First-principles data

According to DFT-PBEsol, a neutral In vacancy (VIn) (site 2 of 2) in monoclinic In₂Li₂SiS₆ (Cc) (44 atoms per supercell) has a net magnetic moment of the simulation cell (spin only) of 1 Bohr magnetons and a maximum spin magnetic moment on a single atom of 0.331 Bohr magnetons.